With r2SCAN, we obtain for monoclinic Hf₅ZrN₄ [C2/m, no. 12] a calculated density of 12.33 g/cc, an energy above the convex hull of competing phases of 76 meV/atom, an E_coh of 7.20 eV per atom and a DOS at the Fermi level of 0.42 per eV per atom.
Calculations on monoclinic SrMg₂Cu₂ [C2/m, no. 12] with r2SCAN yield a calculated density of 3.80 g/cc, an energy above the convex hull of competing phases of 48 meV/atom, an E_coh of 2.67 eV per atom and a DOS at the Fermi level of 0.47 per eV per atom.
With r2SCAN, we obtain for trigonal Sc₃Bi₂S [P3̄m1, no. 164] a calculated density of 6.84 g/cc, an energy above the convex hull of competing phases of 90 meV/atom, an E_coh of 4.45 eV per atom and a DOS at the Fermi level of 0.37 per eV per atom.
With r²SCAN+U, we obtain for monoclinic Li₄Cr₂Ti₃V₃O₁₆ [Cm, no. 8] a calculated density of 4.07 g/cc and an energy above the convex hull of competing phases of 29 meV/atom.
With r2SCAN, we obtain for MgHfSb [I4/mmm] a calculated density of 7.82 g/cc, an energy above the convex hull of competing phases of 35 meV/atom, an E_coh of 4.02 eV per atom and a DOS at the Fermi level of 0.43 per eV per atom.
Calculations on cubic strontium titanate [Pm3̄m, no. 221] with r²SCAN+U+rVV10 yield a calculated density of 5.13 g/cc. As measured, it has a density of 5.13 g/cm³ (synthetic).
With r2SCAN, we obtain for orthorhombic HoFeSi₃ [Cmmm, no. 65] a calculated density of 6.13 g/cc, an energy above the convex hull of competing phases of 75 meV/atom and a DOS at the Fermi level of 0.41 per eV per atom.
Calculations on chalcopyrite zinc germanium arsenide [I4̄2d, no. 122] with r2SCAN yield a calculated density of 5.30 g/cc, an energy above the convex hull of competing phases of -61 meV/atom and an E_coh of 3.00 eV per atom. As measured, it has a density of 5.32 g/cm³ (chalcopyrite).